Simulation summary

compound, system, method, remark, isotropic ¹⁷⁷Hf hyperfine coupling a [MHz], axial ¹⁷⁷Hf hyperfine coupling b (A∥ = a + 2b) [MHz]
monoclinic hafnium oxide, "Ta replacing Hf paired with Sc replacing Hf (TaHf–ScHf), charge +1, spin 1/2, about C1 symmetry, nucleus: Hf with 7 O at 2.04 to 2.21 Å, 2.14 Å from the atom with the most spin", r2SCAN on HSE06 geometries, the isotropic part lacks core polarization, -17.8, -0.66